DFT results

Calculations on one Ne atom in Ta₂O₅ glass with transition-state theory on PBE0-D3(BJ) on r2SCAN+rVV10 geometries (remark: not checked against measurements; a learned potential made the glass; uncertain by an order of magnitude or more; a real film may be far more permeable; in some cells the top is approximate, as no saddle converged, or the barrier is only a lower bound for its path) yield a 5-cell median of log₁₀ permeability at 25 °C in the dilute limit, with permeability in mol·m/(m²·s·Pa) of -39.5, a 5-cell median of log₁₀ permeability at 200 °C in the dilute limit, with permeability in mol·m/(m²·s·Pa) of -30.1 and a 5-cell median of log₁₀ permeability at 400 °C in the dilute limit, with permeability in mol·m/(m²·s·Pa) of -25.3.
With transition-state theory on PBE0-D3(BJ) on r2SCAN+rVV10 geometries, we obtain for one He atom in GeO₂ glass (remark: not checked against measurements; a learned potential made the glass; uncertain by an order of magnitude or more; a real film may be far more permeable) a 5-cell median of log₁₀ permeability at 25 °C in the dilute limit, with permeability in mol·m/(m²·s·Pa) of -16.7, a 5-cell median of log₁₀ permeability at 200 °C in the dilute limit, with permeability in mol·m/(m²·s·Pa) of -15.4 and a 5-cell median of log₁₀ permeability at 400 °C in the dilute limit, with permeability in mol·m/(m²·s·Pa) of -14.6.
With transition-state theory on r2SCAN+rVV10, we obtain for one triplet O2 molecule in GeSe₂ glass (bottleneck of one cell, d(center–nearest atom) = 2.47 Å in the unperturbed host, guest–host d_min = 3.01 Å for O···Se) (remark: not checked against measurements; a learned potential made the glass; the search can miss sites where the gas takes an electron or reacts; the top is approximate, as no saddle converged; uncertain by an order of magnitude or more; a real film may be far more permeable) a log10 P at 25 °C for that cell (dilute-gas permeability P in mol/(m·s·Pa)) of -22.0, a log10 P at 200 °C for that cell (dilute-gas permeability P in mol/(m·s·Pa)) of -19.2 and a log10 P at 400 °C for that cell (dilute-gas permeability P in mol/(m·s·Pa)) of -17.8.
Calculations on one N2 molecule in MgAl₂O₄ glass with transition-state theory on r2SCAN on r2SCAN+rVV10 geometries (remark: not checked against measurements; a learned potential made the glass; uncertain by an order of magnitude or more; a real film may be far more permeable; in some cells a lower path may be missing, or what the saddle joins is unconfirmed, or the top is approximate, as no saddle converged, or the gas is partly an ion, which semilocal DFT favours) yield a 5-cell median of log₁₀ permeability at 25 °C in the dilute limit, with permeability in mol·m/(m²·s·Pa) of -85.6, a 5-cell median of log₁₀ permeability at 200 °C in the dilute limit, with permeability in mol·m/(m²·s·Pa) of -59.6 and a 5-cell median of log₁₀ permeability at 400 °C in the dilute limit, with permeability in mol·m/(m²·s·Pa) of -46.4.
Calculations on one N2 molecule in silicon-rich hydrogenated amorphous silicon nitride (SiN:H) with 13% H (modelled as Si52N56H16) (at one cell's bottleneck, centred 1.81 Å from the nearest atom of the undisturbed glass, closest contact N to N 2.21 Å) with transition-state theory on r2SCAN+rVV10 (remark: not checked against measurements; the glass is a bond-switching model; for the intact gas, which may also react with the glass; the gas reacts beyond the saddle; the gas is partly an ion, which semilocal DFT favours; uncertain by an order of magnitude or more; a real film may be far more permeable) yield a log10 P at 25 °C for that cell (dilute-gas permeability P in mol/(m·s·Pa)) of -88.9, a log10 P at 200 °C for that cell (dilute-gas permeability P in mol/(m·s·Pa)) of -61.8 and a log10 P at 400 °C for that cell (dilute-gas permeability P in mol/(m·s·Pa)) of -48.1.
With transition-state theory on r2SCAN+rVV10, we obtain for one N2 molecule in HfAl₂O₅ glass (at one cell's bottleneck, in a ring of 4 Al, 1 Hf and 5 O atoms, centred 1.92 Å from the nearest atom of the undisturbed glass, closest contact N to Hf 2.29 Å) (remark: not checked against measurements; a learned potential made the glass; for the intact gas, which may also react with the glass; uncertain by an order of magnitude or more; a real film may be far more permeable) a log10 P at 25 °C for that cell (dilute-gas permeability P in mol/(m·s·Pa)) of -87.9, a log10 P at 200 °C for that cell (dilute-gas permeability P in mol/(m·s·Pa)) of -61.3 and a log10 P at 400 °C for that cell (dilute-gas permeability P in mol/(m·s·Pa)) of -47.7.
With transition-state theory on r2SCAN+rVV10, we obtain for one triplet O2 molecule in Nb₂O₅ glass (at one cell's bottleneck, in a ring of 5 Nb and 5 O atoms, centred 2.16 Å from the nearest atom of the undisturbed glass, closest contact O to O 2.47 Å) (remark: not checked against measurements; a learned potential made the glass; the search can miss sites where the gas takes an electron or reacts; uncertain by an order of magnitude or more; a real film may be far more permeable) a log10 P at 25 °C for that cell (dilute-gas permeability P in mol/(m·s·Pa)) of -38.6, a log10 P at 200 °C for that cell (dilute-gas permeability P in mol/(m·s·Pa)) of -30.1 and a log10 P at 400 °C for that cell (dilute-gas permeability P in mol/(m·s·Pa)) of -25.8.
Calculations on one NO molecule in a-SiOCN (11 at.% H, Si₄₀O₄₀N₁₈C₁₀H₁₄ supercell) (at one cell's bottleneck, in a ring of 8 Si, 2 C, 1 N and 5 O atoms, centred 1.96 Å from the nearest atom of the undisturbed glass, closest contact N to H 2.33 Å) with transition-state theory on r2SCAN+rVV10 (remark: not checked against measurements; the glass is a bond-switching model; the search can miss sites where the gas takes an electron or reacts; may hold only below about 10^5 Pa; uncertain by an order of magnitude or more; a real film may be far more permeable) yield a log10 P at 25 °C for that cell (dilute-gas permeability P in mol/(m·s·Pa)) of -28.9.
With transition-state theory on r2SCAN on r2SCAN+rVV10 geometries, we obtain for one He atom in amorphous La2Si2O7 (remark: not checked against measurements; a learned potential made the glass; uncertain by an order of magnitude or more; a real film may be far more permeable) a 5-cell median of log₁₀ permeability at 25 °C in the dilute limit, with permeability in mol·m/(m²·s·Pa) of -30.2, a 5-cell median of log₁₀ permeability at 200 °C in the dilute limit, with permeability in mol·m/(m²·s·Pa) of -24.0, a 5-cell median of log₁₀ permeability at 400 °C in the dilute limit, with permeability in mol·m/(m²·s·Pa) of -20.8 and a 5-cell median of log₁₀ permeability at 900 °C in the dilute limit, with permeability in mol·m/(m²·s·Pa) of -17.6.